bare (111)-oriented rhodium surface, surface Rh atom (bonded to 9 Rh, and to W of the adsorbate; 0.1 Å above the adsorbate-free surface's top heavy atom; one of 2 alike) beside the adsorbed product of the step WCl4* → WCl3* + Cl* (earlier: WCl5 dissociates at its bond to Cl), adsorption density 1.01 nm⁻² by PBEsol ΔSCF on r²SCAN+rVV10 geometries (remark: its lab check passed, but had no case like this; the product may have lower forms) => core-level Rh 3d5/2 binding energy (from the Fermi level, calibrated to one measured line) 307.18 eV, core-level Rh 3d5/2 binding-energy shift (relative to the substrate's own line) -0.04 eV